Computed values

- PZT 50/50 (Pb2ZrTiO6) (No. 99): revPBE computed minimum direct band gap 2.487 eV
- PbZnO2 (P4mm): HSE06@PBE computed minimum direct band gap 3.184 eV
- W2MoS6 (No. 8), -1.2% biaxial strain in the (001) plane: GFN1-xTB (tight binding) computed minimum direct band gap 1.788 eV
- Y2O3 (P21/m): DFT-LDA computed minimum direct band gap 2.733 eV; vs experimental value: Y2O3 (cubic, Ia-3): band gap = 5.6 eV